rhombohedral Cu2LaSr (space group R3m, rhombohedral)
functional: r2SCAN+rVV10
field gradient Vzz (Sr): -2.02 ×10²¹ V/m²
field gradient's asymmetry (Sr): 0.00
quadrupole coupling size (Sr): 14.9 MHz
highest NQR line (Sr): 2.48 MHz
field gradient Vzz (La): 3.65 ×10²¹ V/m²
field gradient's asymmetry (La): 0.00

orthorhombic PdIr2Mg8 (space group Immm, orthorhombic), 193Ir Mössbauer spectroscopy
functional: r²SCAN
quadrupole splitting (Ir): -0.80 mm/s
field gradient Vzz (Ir): -4.92 ×10²¹ V/m²
field gradient's asymmetry (Ir): 0.60

monoclinic AuAg2 (space group C2/m, monoclinic)
functional: r²SCAN
field gradient Vzz (Au): 5.61 ×10²¹ V/m²
field gradient's asymmetry (Au): 0.85
quadrupole coupling size (Au): 74.2 MHz
highest NQR line (Au): 41.4 MHz

amorphous Sb17Se83
functional: r2SCAN+rVV10
remark: this method failed its lab check; its conductivities tend to be low
Allen-Feldman thermal conductivity (600 K): 0.125 W/(m K)

orthorhombic TiAg2SrS4 (space group I222, orthorhombic)
functional: r²SCAN
electron polaron mass: 1.3 m_e

cubic zinc sulfide (111)A covered by cubic gold(111)
functional: r2SCAN+rVV10
remark: this method failed a lab check: work of separation
work of separation: 0.84 J/m²

BaSr2Zn (space group I4/mmm)
functional: r²SCAN
magnetic moment: 0.00 μB/atom

1L-Bi2Te3 on a bismuth(0001) electrode
functional: r2SCAN+rVV10 with HSE06 band edges
remark: this method failed a lab check: a barrier's change between two contacts, against spectra
electron barrier: -0.904 eV
hole barrier: 1.342 eV

tetragonal RhMnZr2 (space group P4/mmm, tetragonal)
functional: r²SCAN
Curie Weiss temperature: 995 K

Pd2Pt8Al (space group Immm)
functional: r²SCAN
field gradient Vzz (Pd): -0.99 ×10²¹ V/m²
field gradient's asymmetry (Pd): 0.05
quadrupole coupling size (Pd): 15.7 MHz
highest NQR line (Pd): 4.72 MHz

rhombohedral Au2Nb3Ti3 (space group R32, rhombohedral), 197Au Mössbauer spectroscopy
functional: r²SCAN
quadrupole splitting (Au): -0.13 mm/s
field gradient Vzz (Au): -1.23 ×10²¹ V/m²
field gradient's asymmetry (Au): 0.00

triclinic C16H18N2 (space group P-1, triclinic)
functional: r2SCAN+rVV10 shifted to the HSE06 gap
Abbe number: 3.9